Computed values

| formula | symmetry | case | functional | remark | result |
|---|---|---|---|---|---|
| Mn2Ga2Se5 | - | 2D sheet, 180°-twisted bilayer with Se directly above non-interfacial Se | BEEF-vdW | doubtful | DOS spin polarization near EF 14.72 % |
| orthorhombic ditungsten carbide | - | - | DFT-r2SCAN | - | volume per atom 12 Å³ per atom |
| CoNiPt2 | Pmmm | 1/1 superlattice | DFT (LDA) | - | DOS near EF (about ±0.4 eV) 1.399 states/eV per atom; DOS spin polarization near EF -28.53 %; max. atomic spin moment ms 1.795 μ_B |
| Zn2C3 | C2/m | - | DFT-PBEsol | - | electron band mass 0.86 m_0 |
| HfCoPdIn | P4/nmm | - | DFT-PBEsol | - | volume per atom 16 Å³ per atom |
| FeCoPt6 | Fm-3m | 1/1 superlattice | WC | - | DOS near EF (about ±0.4 eV) 1.189 states/eV per atom; DOS spin polarization near EF -41.55 %; max. atomic spin moment ms 3.248 μ_B |
| CaMgGeSiN4 | P1 | 2/2 superlattice | DFT-r2SCAN | - | harmonic average of the effective mass of holes over crystal directions 1.520 m_0 |
| TaMoRhCu5 | Amm2 | 1/1 superlattice | DFT-PBEsol | - | DOS near EF (about ±0.4 eV) 0.777 states/eV per atom |
| Pd4NiCu3 | P4/mmm | - | SevenNet-0 (machine-learned potential) | doubtful: it relaxed to a cell whose proportions differ from the given one's by over 8% | volume per atom 14 Å³ per atom |
| Mn2FeIr2CoGa2 | P-4m2 | - | DFT-r2SCAN | - | max. atomic spin moment ms 3.477 μ_B |
| MnNiN | P21212 | 2/2 superlattice | DFT-r2SCAN | - | calculated bandgap 0.0 eV |
| Co4Ag | R-3m | - | DFT-HSE06 | - | calculated bandgap 0.0 eV |